Within r2SCAN+SOC, a slab model of the (100) surface of ThCu2Ge2 (approximately 8 Å thick, indexed in the ordered unit cell, with Ag on the outermost Cu sites) is found to have an electronic density of states near the Fermi level (within about 0.2 eV) of 0.500 states/eV per atom.

The (010) surface of TiGeSi (space group Fdd2) (10.8 Å film) was studied in DFT (LDA), where its electronic density of states near the Fermi level (within about 0.2 eV) equals 0.677 states/eV per atom.

the Mn2CoNi (110) surface (space group P4/mmm) (6.1 Å thick film) was studied in DFT (LDA), where its electronic density of states near the Fermi level (within about 0.2 eV) equals 1.118 states/eV per atom, its spin polarisation near the Fermi level equals 20.42 % and its largest single-site spin moment (m_max) equals 3.769 μ_B.

Within DFT (r2SCAN), the Sc2Ni2Sn (100) surface (space group P4/mbm) (7.0 Å thick film) is found to have an electronic density of states near the Fermi level (within about 0.2 eV) of 0.635 states/eV per atom.

Ga2NAs (space group P3m1) was studied in PBE+D3(BJ), where its electronic density of states near the Fermi level (within about 0.2 eV) equals 0.143 states/eV per atom.

the NaCl-type yttrium bismuthide (001) surface (12.7 Å thick film) was studied in DFT (PBE), where its electronic density of states near the Fermi level (within about 0.2 eV) equals 0.144 states/eV per atom.

Within DFT (LDA), the (100) surface of ZrVNi4 (space group C2/m) (3.9 Å film) is found to have an electronic density of states near the Fermi level (within about 0.2 eV) of 1.513 states/eV per atom.

Within PW91, the cubic niobium(IV) carbide (001) surface (11.2 Å thick film) is found to have an electronic density of states near the Fermi level (within about 0.2 eV) of 0.375 states/eV per atom.